First-principles data

Task: estimate the DFT (PBEsol) result for polar orthorhombic (Pca21) Hf$_{0.5}$Zr$_{0.5}$O$_2$ with Sr on 3.12% of the cation sites and compensating vacancies on 1.56% of the O sites (ε = -2% (biaxial), (001) film, Zr$_{16}$Hf$_{15}$SrO$_{63}$ SQS supercell, uniform P reversal, oxygen moving across the cation planes via a Pbcm structure) (remark: the same calculation in r2SCAN+rVV10 missed its lab check; real films switch at far lower fields).
Answer: forward-switching intrinsic E$_c$, from the steepest gradient of the energy–polarization path 19.2 MV/cm and backward-switching intrinsic E$_c$, from the steepest gradient of the energy–polarization path 20.5 MV/cm

Task: estimate the r2SCAN+rVV10 result for polar orthorhombic (Pca21) Hf0.5Zr0.5O2 with Mg on 3.12% of the cation sites and W on 3.12% of the cation sites (stress-free, one quasi-random Hf15Zr15MgWO64 cell, uniform polarization reversal through the tetragonal structure) (remark: this method missed its lab check; the tetragonal structure is no minimum here, so the path may pass by others; real films switch at far lower fields).
Answer: forward-switching intrinsic E$_c$, from the steepest gradient of the energy–polarization path 13.0 MV/cm and backward-switching intrinsic E$_c$, from the steepest gradient of the energy–polarization path 12.8 MV/cm

Q: What does DFT-LDA give for polar orthorhombic (Pca21) ZrO$_2$ with Nd on 6.25% of the cation sites and compensating vacancies on 1.56% of the O sites (ε = 0% (biaxial), (001) film, Zr$_{30}$Nd$_2$O$_{63}$ SQS supercell, uniform P reversal, spacer and polar layers trading places) (remark: the same calculation in r2SCAN+rVV10 missed its lab check; real films switch at far lower fields)?
A: The forward-switching intrinsic E$_c$, from the steepest gradient of the energy–polarization path is 7.5 MV/cm and the backward-switching intrinsic E$_c$, from the steepest gradient of the energy–polarization path is 3.3 MV/cm.

Task: estimate the DFT-LDA result for La–Ce co-doped polar o-phase Hf$_{0.5}$Zr$_{0.5}$O$_2$ (Pca2_1) with La on 6.25% and Ce on 3.12% of cation sites, compensated by vacancies on 1.56% of O sites (zero external stress, single Zr$_{15}$Hf$_{14}$La$_2$CeO$_{63}$ SQS cell, concerted ferroelectric switching via tetragonal geometry) (remark: the same calculation in r2SCAN+rVV10 missed its lab check; the tetragonal structure is distorted; real films switch at far lower fields).
Answer: forward-switching intrinsic E$_c$, from the steepest gradient of the energy–polarization path 13.9 MV/cm and backward-switching intrinsic E$_c$, from the steepest gradient of the energy–polarization path 10.2 MV/cm

Q: What does r2SCAN+rVV10 give for the polar Pca2₁ phase of HfO$_2$ with 6.25 cat.% Y and 6.25 cat.% V (stress-free, single Hf$_{28}$Y$_2$V$_2$O$_{64}$ special quasirandom structure, collective polarization reversal through the Pbcm intermediate with oxygen crossing the cation planes) (remark: this method missed its lab check; real films switch at far lower fields)?
A: The forward-switching intrinsic E$_c$, from the steepest gradient of the energy–polarization path is 14.4 MV/cm and the backward-switching intrinsic E$_c$, from the steepest gradient of the energy–polarization path is 12.9 MV/cm.

Q: What does r2SCAN meta-GGA give for polar orthorhombic (Pca21) HfO$_2$ with Eu on 6.25% of the cation sites and compensating vacancies on 1.56% of the O sites (stress-free, single Hf$_{30}$Eu$_2$O$_{63}$ special quasirandom structure, collective polarization reversal through the Pbcm intermediate with oxygen crossing the cation planes) (remark: the same calculation in r2SCAN+rVV10 missed its lab check; real films switch at far lower fields)?
A: The forward-switching intrinsic E$_c$, from the steepest gradient of the energy–polarization path is 19.0 MV/cm and the backward-switching intrinsic E$_c$, from the steepest gradient of the energy–polarization path is 18.9 MV/cm.

Q: What does DFT (PBEsol) give for Al-doped wurtzite Zn$_{0.67}$Mg$_{0.33}$O with Al on 8.33% of cation sites and charge-compensating vacancies on 4.17% of cation sites (0 GPa, one Zn$_{26}$Mg$_{16}$Al$_4$O$_{48}$ quasirandom supercell, spatially uniform +P to −P switching through P6_3/mmc) (remark: the same calculation in r2SCAN+rVV10 missed its lab check; real films switch at far lower fields)?
A: The forward-switching intrinsic E$_c$, from the steepest gradient of the energy–polarization path is 6.9 MV/cm and the backward-switching intrinsic E$_c$, from the steepest gradient of the energy–polarization path is 7.4 MV/cm.

Task: estimate the r2SCAN+rVV10 result for the polar Pca2₁ phase of Hf$_{0.5}$Zr$_{0.5}$O$_2$ with 6.25 cat.% Sr and 12.5 cat.% Nb (stress-free cell, one SQS of composition Hf$_{13}$Zr$_{13}$Nb$_4$Sr$_2$O$_{64}$, uniform +P to -P reversal, polar ↔ spacer layers) (remark: this method missed its lab check; another path to the same state is lower; real films switch at far lower fields).
Answer: forward-switching intrinsic E$_c$, from the steepest gradient of the energy–polarization path 9.4 MV/cm and backward-switching intrinsic E$_c$, from the steepest gradient of the energy–polarization path 9.0 MV/cm

Q: What does r2SCAN meta-GGA give for the polar Pca2₁ phase of ZrO$_2$ with 3.12 cat.% La and 3.12 cat.% V (stress-free, single Zr$_{30}$LaVO$_{64}$ special quasirandom structure, collective polarization reversal through the Pbcm intermediate with oxygen crossing the cation planes) (remark: the same calculation in r2SCAN+rVV10 missed its lab check; real films switch at far lower fields)?
A: The forward-switching intrinsic E$_c$, from the steepest gradient of the energy–polarization path is 13.0 MV/cm and the backward-switching intrinsic E$_c$, from the steepest gradient of the energy–polarization path is 11.9 MV/cm.

Q: What does DFT-LDA give for wurtzite AlN with Zn on 16.7% of the cation sites and Si on 16.7% of the cation sites ((0001) film at -3% biaxial strain, one quasi-random Al32Zn8Si8N48 cell, uniform polarization reversal through the layered hexagonal structure) (remark: the same calculation in r2SCAN+rVV10 missed its lab check; real films switch at far lower fields)?
A: The forward-switching intrinsic E$_c$, from the steepest gradient of the energy–polarization path is 60.1 MV/cm and the backward-switching intrinsic E$_c$, from the steepest gradient of the energy–polarization path is 62.1 MV/cm.

Task: estimate the r2SCAN+rVV10 result for wurtzite GaN alloyed with Mg and Hf at 8.33% and 8.33% of the cation sites, respectively ((0001) layer under equibiaxial strain of -2%, one Ga$_{40}$Mg$_4$Hf$_4$N$_{48}$ special quasi-random cell, domain-wall-free polarity inversion through the h-BN-like layered structure) (remark: this method missed its lab check; real films switch at far lower fields).
Answer: forward-switching intrinsic E$_c$, from the steepest gradient of the energy–polarization path 43.4 MV/cm and backward-switching intrinsic E$_c$, from the steepest gradient of the energy–polarization path 42.7 MV/cm

Q: What does DFT (PBEsol) give for La–Sc co-doped polar o-phase ZrO$_2$ (Pca2_1) with La on 3.12% and Sc on 3.12% of cation sites, compensated by vacancies on 1.56% of O sites (stress-free, single Zr$_{30}$LaScO$_{63}$ special quasirandom structure, collective polarization reversal through the Pbcm intermediate with oxygen crossing the cation planes) (remark: the same calculation in r2SCAN+rVV10 missed its lab check; real films switch at far lower fields)?
A: The forward-switching intrinsic E$_c$, from the steepest gradient of the energy–polarization path is 14.6 MV/cm and the backward-switching intrinsic E$_c$, from the steepest gradient of the energy–polarization path is 14.7 MV/cm.